Simulation summary

| Compound | Theory | Remark | Surface reaction energy ΔE, each adsorbate in its own cell [eV] |
|---|---|---|---|
| the reaction cyclo[C(CH(CH3)2)CH2CH2CH(CH3)CH2CH2]* → cyclo[C(CH(CH3)2)CH2CH2CH(CH3)CH2CH]* + H* on Ru(10-15) | rev-vdW-DF2 | not checked against measurements | -0.71 |